Calculated properties

Calculations on Ta<sub>2</sub>S<sub>5</sub> (space group C2/m) with DFT-r2SCAN yield a V/N of 30.0 Å^3/atom.
With MACE-MPA-0 (machine-learned potential), we obtain for KScTi<sub>2</sub>O<sub>6</sub> (space group Fm-3m) (remark: without LO-TO splitting) a maximum zone-center phonon frequency (no LO-TO splitting) of 886 cm⁻¹.
With HSEsol, we obtain for Ga3NAs2 (space group I-4m2) a calculated E<sub>g</sub> of 0.17 eV.
Calculations on BeZn<sub>2</sub>S<sub>2</sub>Te (space group Imm2) with DFT-PBE yield a calculated minimum direct band gap of 1.379 eV.